Within rev-vdW-DF2, Rh(hfac)(CO)2 adsorbed on Rh(211) precovered with 10.1 H per nm² (1.78 nm² cell, hfac: hexafluoroacetylacetonate) is found to have a shortest bond from adsorbate Rh to surface Rh of 2.69 Å, a d_min(C–Rh), adsorbate C to surface Rh of 1.92 Å, a d_min(O–Rh), adsorbate O to surface Rh of 2.22 Å, a longest intra-adsorbate Rh-C bond length of 2.08 Å, a longest intra-adsorbate C-O bond length of 1.38 Å and a longest intra-adsorbate Rh-O bond length of 2.25 Å.
Within DFT-r2SCAN, an O atom (bonded to 1 In, 2 Ga and 1 Zn; to 1 In, 1 Ga and 1 Zn without the defect; 3.33 Å from the defect) at interstitial H (charge -1; as a hydroxyl; nearest metals Ga at 2.3 Å, Ga at 2.3 Å, Zn at 2.8 Å, Zn at 3.0 Å and In at 3.0 Å) in amorphous In-Ga-Zn oxide (In:Ga:Zn = 1:2:1) (remark: such values missed their lab check; a learned potential made the glass; metals trap two of the electrons, and in HSE06 such forms are almost never as stable as charge +1; includes a lasting rearrangement of the glass) is found to have a ¹⁷O quadrupole coupling C_Q (eQV_zz/h) of 1.47 MHz and an EFG asymmetry parameter η of 0.13.